Formula; Symmetry; Theory; Magnetic moment per atom [Bohr magnetons per atom]
SrNp4O12; #12; r²SCAN; 0.24